Calculated properties

Nb₄SiCN₂ (I4/mmm, No. 139) by PET-MAD-S 1.6 (machine-learned potential) (remark: doubtful: the cell and its end members may not have kept one structure) → energy of mixing from Nb2CN and Nb2SiN in the P4/mmm structure 54.71 meV/atom
Ti₂AuCu (P4mm, No. 99), (1 1 0) surface, 4.5 Å film by PBEsol → mean distance to the nearest neighbour 2.539 Å, distance between the film's outermost nuclei 2.362 Å, shortest distance between two atoms 2.467 Å